Formula & Symmetry & Functional & Remark & Compression modulus [GPa] \\
\hline
Mg6Ni8ZnCd & Cmmm & MACE-MPA-0 (machine-learned potential) & doubtful: it relaxed to a cell whose proportions differ from the given one's by over 8% & 92 \\
HfTaAl & P63/mmc & HSE06 & - & 152 \\
Mg3STe2 & Imm2 & PET-OMat-S (machine-learned potential) & - & 40 \\
K4Au4SnGe & C2 & PET-MAD-S 1.6 (machine-learned potential) & - & 28 \\
A15 Ta3Au & - & PBEsol & - & 221 \\
In4Ga2P3As3 & P3m1 & PET-OMAD-S (machine-learned potential) & - & 61 \\
Sc2TaC2 & C2/c & PET-MAD-S 1.6 (machine-learned potential) & - & 121 \\
Ag4Au5Cu & P2/m & PET-OMat-S (machine-learned potential) & - & 112 \\